First-principles data

Formula; Symmetry; Theory; Result
PbZn8Be8Ge15N32; P-4; B3LYP; "calculated band gap including spin-orbit coupling 3.52 eV; density 5.70 g/cm3; energy relative to competing phases 90 meV per atom"
TlAg8Cu8Al15S32; P-4; r2SCANh; "calculated band gap including spin-orbit coupling 1.71 eV; density 3.91 g/cm3; energy relative to competing phases 40 meV per atom"
Sn3XeO40H88Cl24; P-1; HSE06; calculated band gap including spin-orbit coupling 1.46 eV
GeSi11C12; Pm; HSE06+D3; "calculated band gap including spin-orbit coupling 3.07 eV; energy relative to competing phases 32 meV per atom"